1. Ag2PbSnS5 (P3m1): rSCAN (remark: doubtful: it includes the strain energy of another functional's geometry) formation enthalpy -0.22 eV per atom
2. CsTlCl3 (Fm-3m), -1% biaxial strain in the (001) plane: PBEsol hole effective mass (harmonic mean over directions) 0.517 m₀, energy relative to the unstrained structure 1.471 meV/atom, average in-plane stress (tensile positive) -0.523 GPa
3. WNI, sheet, on the lattice of WNBr: LDA density of states within about 0.2 eV of the Fermi energy 0.398 states/eV per atom
4. TaVS5 (P2_1/m): PBEsol electron effective mass 1.48 m₀